When a sheet of ReSSe is calculated with GGA-PBEsol (remark: doubtful), the vacuum work function is 4.3 eV.
We ran GGA-PBE on a sheet of Nb2Se3Te (+2% in-plane biaxial strain) (remark: doubtful) and found that its vacuum work function is 5.5 eV.
When a sheet of HfWSe2Te2 is calculated with r²SCAN (remark: doubtful), the vacuum work function is 5.0 eV.
When a sheet of vanadium tin platinum sulfide (VSn2PtS8) (+1.6% in-plane biaxial strain) is calculated with GGA-PBEsol, the vacuum work function is 6.2 eV.
When a sheet of Zr2Se3Te (at the lattice parameters of Mo2Se3Te) is calculated with GGA-PBEsol (remark: doubtful), the vacuum work function is 4.9 eV.
We ran GGA-PBEsol on a sheet of LaTe3 and found that its vacuum work function is 5.0 eV.
When a sheet of cobalt chloride (CoCl2) is calculated with DFT-LDA, the vacuum work function is 6.1 eV.
When a sheet of zirconium tin selenide (ZrSnSe4) is calculated with r²SCAN, the vacuum work function is 6.1 eV.
We ran GGA-PBE on a sheet of TiSSe (at the lattice parameters of MoSSe) (remark: doubtful) and found that its vacuum work function is 5.0 eV.
We ran DFT-LDA on a sheet of H2FeO2 (-0.5% biaxial strain in its plane) and found that its vacuum work function is 1.4 eV.
We ran GGA-PBE on a sheet of tantalum selenide (TaSe2) (uniaxial strain of +2% in the sheet plane, transverse to the shortest primitive vector) and found that its vacuum work function is 5.4 eV.
When a sheet of MoReS2Se2 (+3% uniaxial strain in its plane, at right angles to a shortest lattice vector) is calculated with rSCAN (remark: doubtful), the vacuum work function is 5.0 eV.
We ran DFT-LDA on a sheet of Mo3Se4Te2 (remark: doubtful) and found that its vacuum work function is 4.8 eV.
When a sheet of HgGeSe3 is calculated with r²SCAN (remark: doubtful), the vacuum work function is 6.1 eV.
When a sheet of WNbS4 is calculated with GGA-PBE, the vacuum work function is 5.9 eV.
When a sheet of tungsten rhenium sulfide (WReS4) (uniaxial strain of +1% in the sheet plane, transverse to the shortest primitive vector) is calculated with PBE+rVV10L, the vacuum work function is 4.4 eV.
When a sheet of vanadium sulfide (VS2) is calculated with GGA-PBEsol, the vacuum work function is 5.5 eV.
We ran r²SCAN on a sheet of NbSSe (remark: doubtful) and found that its vacuum work function is 6.0 eV.
When a sheet of VHfS2Se2 (+1% in-plane biaxial strain) is calculated with DFT-LDA, the vacuum work function is 5.8 eV.
We ran GGA-PBEsol on a sheet of Sc3In2GaSe6Te3 (remark: doubtful) and found that its vacuum work function is 5.3 eV.
We ran GGA-PBE on a sheet of Nb2Se2STe (uniaxial strain of +1% in the sheet plane, transverse to the shortest primitive vector) (remark: doubtful) and found that its vacuum work function is 5.2 eV.
We ran GGA-PBEsol on a sheet of In2Te3 (on the lattice of Sb2Te3) and found that its vacuum work function is 5.4 eV.
We ran rev-vdW-DF2 on a sheet of TiSe2 and found that its vacuum work function is 5.4 eV.
We ran MS2 on a sheet of Ta2SiSe2 and found that its vacuum work function is 4.9 eV.
We ran r²SCAN on a sheet of MoSeTe (at the lattice parameters of HfSeTe) (remark: doubtful) and found that its vacuum work function is 5.1 eV.
We ran GGA-PBEsol on a sheet of Nb2CO2 and found that its vacuum work function is 5.7 eV.
We ran DFT-LDA on a sheet of ZrTiP2Cl2 (remark: doubtful) and found that its vacuum work function is 5.8 eV.
We ran GGA-PBEsol on a sheet of tin platinum telluride (SnPtTe4) and found that its vacuum work function is 4.7 eV.
We ran GGA-PBEsol on a sheet of chromium iron bromide (CrFeBr4) (remark: not the ground state) and found that its vacuum work function is 4.6 eV.
When a sheet of molybdenum rhenium sulfide (MoReS4) (+1.5% in-plane biaxial strain) is calculated with DFT-LDA, the vacuum work function is 4.7 eV.
When a sheet of Re3Se5Te is calculated with r²SCAN (remark: doubtful), the vacuum work function is 4.0 eV.
We ran HSEsol on a sheet of In2Te2S (remark: doubtful: this k-mesh is coarse for a metal) and found that its vacuum work function is 5.6 eV.